First-principles data

Formula, Case, Theory, "min. Mn-Ir interatomic distance, d_min [Å]", q_Bader(Mn solute) [e], Normal expansion relative to the clean grain boundary [Å], Magnetic moment of the Mn solute [μB]
Mn at the Σ9 (221)[1-10] symmetric tilt grain boundary in fcc Ir, "substituting for Ir, 1.13 solute atoms per nm²", DFT (r2SCAN), 2.66, 1.03, -0.01, 3.50